DFT results

| crystal | space group | system | functional | remark | result |
|---|---|---|---|---|---|
| Pb$_{3}$CdS$_{4}$ | R$\bar{3}$m | - | PBE | - | volume 25.8 Å³/atom |
| HfNF (100) | Pmn2$_{1}$ | 8.3 Å thin film | PBE | - | surface energy 1.85 J/m2 |
| WMo3S4Te4 | Pm | Sb substituting for Mo (site 3 of 3), 1 in 6 | vdW-DF-C09 | - | computed gap between filled and empty levels 0.000 eV |
| TiCo (110) | Pm$\bar{3}$m | 12.5 Å thin film | LDA | - | largest spin moment on one atom 0.002 μB |
| cubic double perovskite Ba$_{2}$AgO$_{6}$I | - | Cl substitutional on I, 1/4 substitution | PBE | - | computed gap between filled and empty levels 0.000 eV |
| ScAlN2 | P3m1 | (11-20) surface, 5.0 Å film | PBE | - | ionization energy 4.26 eV |
| LaNiBN (001) | P4/nmm | 22.4 Å thin film | PBE | - | mean distance to the nearest neighbour 1.908 Å; distance between the film's outermost nuclei 20.09 Å; shortest distance between two atoms 1.443 Å |
| SbVC$_{2}$ | R3m | sheet, 3-layer stack | SCAN | doubtful | electron affinity 5.73 eV |